crystal & symmetry & case & theory & formation enthalpy [eV per atom] \\
\hline
ScSeBr & Pmmn & - & GGA-PBE & -1.74 \\
LiUF6 & R-3 & - & r2SCAN+rVV10 & -3.70 \\
KTm(SO4)2 & C2/m & - & r²SCAN & -2.27 \\
FeCo2Ir2 & R-3m & - & r²SCAN & 0.02 \\
KBiTiS4 & Pmma & - & r2SCAN+rVV10 & -1.14 \\
Ti4CoGeSb2 & I4/mcm & without spin polarization & r²SCAN & -0.50 \\
CoZnGe & Cmce & - & r²SCAN & 0.18 \\
Cs2CdNiF6 & Fm-3m & - & r2SCAN+U & -2.67 \\